Calculated properties

compound; system; functional; remark; result
a-HfO2 with an OH site density of 6.7 sites/nm²; "reaction OH* + PhPO3H2 → C6H6O3P* + H2O (with further changes of bonds; PhPO3H2 = phenylphosphonic acid), A = 1.19 nm² per cell"; optB88-vdW//r2SCAN+rVV10; "r2SCAN+rVV10 missed its lab check on barriers; one patch of a glass that a learned potential made"; "surface reaction barrier starting from the adsorbed state 0.12 eV; ETS relative to the separated reactants -1.95 eV"
α-cristobalite SiO2(101) slab terminated by 4.9 single Si–OH groups per nm² of surface; "etch step (*O)3TiF + HF(g) → (*O)2TiF2···*OH (HF adding across the Ti-O back bond; Ti in place of the reacting Si atom), simulation cell of 1.63 nm²"; HSE06-D3(BJ)//r2SCAN+rVV10; r2SCAN+rVV10 missed its lab check on barriers; "E_act (adsorbed reactants → TS) 0.35 eV; TS energy relative to isolated reactants 0.00 eV; Ea (reverse) 0.43 eV; overall reaction barrier, taken as the greatest climb from any state to one after it 0.35 eV"
H-terminated Si(001)-(2×1) apart from the reaction site, with one subsurface Sn atom directly below the reaction site; reaction Cl* + H* → HCl(g) (recombinative desorption) at the two atoms of one dimer (Si-Cl and Si-H), A = 2.36 nm² per surface cell; RPBE//r2SCAN+rVV10; "r2SCAN+rVV10 missed its lab check on barriers; no saddle was found"; activation energy 2.39 eV
otherwise hydrogen-terminated 4H-SiC(0001) surface with steps one bilayer high; "reaction C2H4(g) → C2H4* (addition to dangling bonds; one C atom bonds to each site) at two neighbouring atoms of a step's edge (bare C and bare C), A = 2.62 nm² per surface cell"; ωB97M-V//r2SCAN+rVV10; "r2SCAN+rVV10 missed its lab check on barriers; a spin crossing wasn't calculated; a structure isn't fully relaxed; its electronic state is in doubt"; "barrier height referenced to the adsorbed state 0.45 eV; ETS relative to separated reactants 0.16 eV; energy barrier of the reverse step 3.71 eV; effective energy barrier (largest climb from any state to any later state on the path) 0.45 eV"
amorphous Si3N4 surface with 4.3 NH2 nm⁻² and 4.3 NH nm⁻²; reaction N-H* + AlEt3 → N-AlEt2* + C2H6 (AlEt3 = triethylaluminium), A = 1.16 nm² per cell; HSE06-D3(BJ)//r2SCAN+rVV10; "r2SCAN+rVV10 missed its lab check on barriers; its edge-sharing tetrahedra may be unusually reactive; one patch of a glass that a learned potential made; the slab has a lower form"; "surface reaction barrier starting from the adsorbed state 1.05 eV; ETS relative to the separated reactants -0.91 eV"
clean Si(001)-(2×1) under +3.0% biaxial strain; reaction GeH4(g) → GeH3* + H* (dissociative adsorption) at the two atoms of one dimer (bare Si and bare Si), A = 2.51 nm² per surface cell; rev-vdW-DF2//r2SCAN+rVV10; r2SCAN+rVV10 missed its lab check on barriers; "barrier height referenced to the adsorbed state 0.31 eV; ETS relative to separated reactants -0.12 eV; energy barrier of the reverse step 2.07 eV; effective energy barrier (largest climb from any state to any later state on the path) 0.31 eV"
Ge(001)-(2×1):Cl; "reaction P(SiH3)3(g) + Cl* → P(SiH3)2* + SiH3Cl(g) (exchange with a surface group; the two bonds swap partners) at a surface Ge atom, A = 2.56 nm² per surface cell"; RPBE//r2SCAN+rVV10; not checked against measurements; "barrier height referenced to the adsorbed state 1.44 eV; ETS relative to separated reactants 2.18 eV; reverse activation energy from the adsorbed products 0.65 eV; overall barrier height, largest energy difference between any state and a later, higher one, counting desorption 2.18 eV"
Si0.5Ge0.5(100)-(2×1):H (1 H per dimer atom); reaction Si-H* + AsH3 → Si-AsH2* + H2, A = 1.22 nm² per cell; r2SCAN+rVV10; "this method missed its lab check on barriers; one random arrangement of the alloy"; "surface reaction barrier starting from the adsorbed state 2.03 eV; ETS relative to the separated reactants 1.81 eV"
a-Ta2O5 with an OH site density of 4.7 sites/nm²; reaction MoOCl4 → MoOCl3* + Cl* (with one of the surface's O pulled off it and onto the Mo), A = 1.27 nm² per cell; r2SCAN+rVV10; "this method missed its lab check on barriers; a lower path may exist; includes a surface proton's move; one patch of a glass that a learned potential made; the slab has a lower form"; surface reaction barrier starting from the adsorbed state 0.42 eV
Cu2O(100) with 5.6 bridging OH per 100 Å² (model for the native oxide on copper); "reaction Mo(cht)(CO)3 → C10H7MoO3* + H* (by C-H scission; Mo(cht)(CO)3 = tricarbonyl(cycloheptatriene)molybdenum), A = 1.43 nm² per cell"; HSE06-D3(BJ)//r2SCAN+rVV10; r2SCAN+rVV10 missed its lab check on barriers; "surface reaction barrier starting from the adsorbed state 1.69 eV; ETS relative to the separated reactants 0.62 eV"
bare WC(0001), ending in W; reaction SiMe3(NMe2) → SiMe3* + NMe2* (SiMe3(NMe2) = (dimethylamino)trimethylsilane), A = 0.88 nm² per cell; rev-vdW-DF2//r2SCAN+rVV10; "r2SCAN+rVV10 missed its lab check on barriers; a higher saddle may lie on the way; a lower, reacted state exists; an unconfirmed saddle"; surface reaction barrier starting from the adsorbed state 0.57 eV
bare hexagonal La2O3(0001); reaction HfCl4 → HfCl3* + Cl* (dissociative adsorption), A = 1.20 nm² per surface cell; ωB97M-V//r2SCAN+rVV10; "r2SCAN+rVV10 missed its lab check on barriers; a lower path may exist; the saddle may be that of another motion"; "barrier height referenced to the adsorbed state 0.81 eV; ETS relative to separated reactants -2.17 eV; energy barrier of the reverse step 0.03 eV"
chlorine-covered rutile TiO2(110) with 2.6 on-top and 2.6 bridge-site Cl atoms per nm²; etch step *TiCl + HCl(g) → *TiCl-Cl + H (on 1 O) (HCl splitting its H-Cl bond), surface area of 1.15 nm² per cell; ωB97M-V//r2SCAN+rVV10; "not checked against measurements; a higher saddle may lie on the way; includes the strain of a crowded layer; sensitive to the slab's thickness; the saddle covers only a later part of the step"; "E(TS) − E(adsorbed state) 0.09 eV; transition state energy with respect to the separated reactants -0.48 eV; overall activation barrier (maximum energy increase from any state to a subsequent one) 0.09 eV"
(001) facet of SnF4; ligand transfer F* + SiCl2(CH3)2 → Cl* + SiFCl(CH3)2, which hands Cl to a top Sn atom (originally bonded to 6 F), surface area of 1.65 nm² per cell; HSE06-D3(BJ)//r2SCAN+rVV10; "r2SCAN+rVV10 missed its lab check on barriers; a higher saddle may lie on the way"; "E(TS) − E(adsorbed state) 0.65 eV; transition state energy with respect to the separated reactants 0.45 eV; reverse activation energy from the adsorbed products 1.70 eV; maximum energy climb along the path through desorption, from any state to a later one 0.65 eV"
hydroxylated α-Al2O3(0001), with 15.3 bridging OH per nm²; reaction O-H* + HfI4 → O-HfI3* + HI (first ligand exchange), 1.37 nm² cell; HSE06-D3(BJ)//r2SCAN+rVV10; "r2SCAN+rVV10 missed its lab check on barriers; a lower path may exist; a more strongly bound state lies off this path"; barrier height referenced to the adsorbed state 1.27 eV
Ru(0001) with 6.0 Cl per nm² on its terrace; etch step *RuOCl2 + *Cl → RuOCl3(g) (the Ru is an adatom, and takes Cl from the terrace), 1.01 nm² cell; r2SCAN+rVV10; "not checked against measurements; a structure isn't fully relaxed"; "activation energy 0.24 eV; reverse activation energy from the adsorbed products 0.08 eV"